Simulation summary

hexagonal Ge2Sb2Te5
functional: rev-vdW-DF2
formation energy: -0.09 eV per atom
experiment: formation enthalpy -96.16 kJ/mol (layered tetradymite-like, 298 K, silver-saturated, extrapolated from 455-505 K, EMF of galvanic cells)